At the MS0 level, SrCaAuAg (space group F-43m) shows a volume of 26.6 Å³/atom.